{"compound": "Si(100)-(2×1):Cl with one Cl on each dimer atom", "system": "etch step (*Si)2SiCl2 + Cl(g) → (*Si)SiCl3 + *Si• (Cl• breaking the Si-Si back bond; once the site has reacted with 1 Cl2), 1.18 nm² cell", "method": "transition-state theory on rev-vdW-DF2//r2SCAN+rVV10", "remark": "r2SCAN+rVV10 missed its lab check on barriers; includes the strain of a crowded layer; semilocal DFT tends to lower or remove radicals' barriers; the path was followed in a higher electronic state; the saddle may be that of another motion", "log10(k/s⁻¹) from the adsorbed state at 25 °C": 10.0, "log10(k/s⁻¹) from the adsorbed state at 250 °C": 10.9, "log10(k/s⁻¹) from the adsorbed state at 600 °C": 11.4}
{"compound": "(0001) surface of β-Si3N4 covered by 6.0 NH2 and 6.0 NH per nm²", "system": "reaction N-MoCl4* + NH3 → N-MoCl3(NH2)* + HCl (co-reactant's ligand exchange; following N-H* + MoCl5 → N-MoCl4* + HCl; the grafted Mo is bonded to one N of the surface; one surface proton has also moved), 1.50 nm² cell", "method": "transition-state theory on RPBE//r2SCAN+rVV10", "remark": "r2SCAN+rVV10 missed its lab check on barriers; the products lie above the transition state", "log10(k/s⁻¹) from the adsorbed state at 300 °C": 5.1, "log10(k/s⁻¹) from the adsorbed state at 400 °C": 6.3}
{"compound": "α-cristobalite SiO2(101) terminated by 4.9 non-geminal single silanol groups per nm²", "system": "reaction O-Hf(MeCp)2(OMe)* + H2O + H2O → O-Hf(MeCp)2(OH)* + MeOH + H2O (co-reactant's ligand exchange; following O-H* + Hf(MeCp)2Me(OMe) → O-Hf(MeCp)2(OMe)* + CH4; the grafted Hf is bonded to one O of the surface), 1.63 nm² cell", "method": "transition-state theory on RPBE//r2SCAN+rVV10", "remark": "r2SCAN+rVV10 missed its lab check on barriers; a higher saddle may lie on the way; the products lie above the transition state", "log10(k/s⁻¹) from the adsorbed state at 100 °C": -0.5, "log10(k/s⁻¹) from the adsorbed state at 200 °C": 1.9, "log10(k/s⁻¹) from the adsorbed state at 300 °C": 3.5, "log10(k/s⁻¹) from the adsorbed state at 400 °C": 4.6}
{"compound": "otherwise H-terminated GaN(0001) under −1.5% in-plane strain", "system": "reaction NH2* + H* → NH3(g) (recombinative desorption) at two neighbouring top atoms (Ga-NH2 and Ga-H), H on three top atoms in four, 1.02 nm² cell", "method": "transition-state theory on rev-vdW-DF2//r2SCAN+rVV10", "remark": "r2SCAN+rVV10 missed its lab check on barriers; the products lie above the transition state; the surface rearranged as it relaxed", "log10 k (k in s⁻¹) at 700 °C": 6.2, "log10 k (k in s⁻¹) at 900 °C": 7.5, "log10 k (k in s⁻¹) at 1100 °C": 8.5}
{"compound": "Cu(111) whose terrace holds 1.1 F atoms per nm²", "system": "etch step *Cu + *F → CuF(g) (the Cu is an adatom, and takes F from the terrace), 0.88 nm² cell", "method": "transition-state theory on rev-vdW-DF2//r2SCAN+rVV10", "remark": "not checked against measurements; the products lie above the transition state", "log10 k for crossing the barrier at 25 °C (k in s⁻¹)": 10.7, "log10 k for crossing the barrier at 250 °C (k in s⁻¹)": 11.6, "log10 k for crossing the barrier at 600 °C (k in s⁻¹)": 12.1}
{"compound": "otherwise H-covered Si0.75Ge0.25(001)-2×1, strained to the lattice of Si (−1.0%)", "system": "reaction Ge2H6(g) → GeH3* + GeH3* (dissociative adsorption; GeH3 goes to the Ge atom and GeH3 to the Si atom) at the two atoms of one dimer (bare Si and bare Ge), 2.36 nm² cell", "method": "transition-state theory on ωB97M-V//r2SCAN+rVV10", "remark": "r2SCAN+rVV10 missed its lab check on barriers; one random arrangement of the alloy", "log10(k/s⁻¹) from the adsorbed state at 800 °C": 8.1, "log10(k/s⁻¹) from the adsorbed state at 1000 °C": 8.8}
{"compound": "clean silicon (001) surface with a 2×1 reconstruction", "system": "reaction Si2H6(g) → Si2H5* + H* (dissociative adsorption; Si2H5 goes to the C atom and H to the Si atom) at the two atoms of one dimer (bare Si and bare C), 2.36 nm² cell", "method": "transition-state theory on rev-vdW-DF2//r2SCAN+rVV10", "remark": "r2SCAN+rVV10 missed its lab check on barriers", "log10(k/s⁻¹) from the adsorbed state at 800 °C": 11.6, "log10(k/s⁻¹) from the adsorbed state at 1000 °C": 11.7}
{"compound": "hydroxylated monoclinic HfO2(001) surface with a bridging OH density of 7.6 nm⁻²", "system": "reaction O-Hf(NEtMe)3* + H2O → O-Hf(NEtMe)2(OH)* + HNEtMe (co-reactant's ligand exchange; following O-H* + Hf(NEtMe)4 → O-Hf(NEtMe)3* + HNEtMe; the grafted Hf is bonded to two O and one OH of the surface), 1.06 nm² cell", "method": "transition-state theory on ωB97M-V//r2SCAN+rVV10", "remark": "r2SCAN+rVV10 missed its lab check on barriers; a higher saddle may lie on the way; the barrier may be largely the molecule's release from another site", "log10(k/s⁻¹) from the adsorbed state at 400 °C": 6.3}